Simulation summary

r2SCAN+rVV10 run on amorphous HfO2 with 6.7 OH per nm², reaction [C2H4S2]H* + Hf(NMe2)4 → [C2H4S2]Hf(NMe2)3* + HNMe2 (Hf(NMe2)4 = tetrakis(dimethylamido)hafnium) at a full inhibitor layer of 1,2-ethanedithiol (bound by ethanedithiol + OH* → C2H5S2* + H2O; 3.3 per nm²), 1.19 nm² cell (remark: one patch of a glass that a learned potential made) finished: reacting H-N distance at the transition state = 1.57 Å, reacting Hf-S distance at the transition state = 2.95 Å, reacting S-H distance at the transition state = 1.51 Å, reacting Hf-N distance at the transition state = 2.14 Å